Simulation summary

Calculations on orthorhombic Te2SO7 (Pmn21, no. 31) with r²SCAN+D4 yield a G of 22 GPa and a modulus of elasticity of 54 GPa.
Calculations on rhombohedral ScTi2B4C (R-3m, no. 166) with r2SCAN yield a G of 227 GPa and a modulus of elasticity of 514 GPa.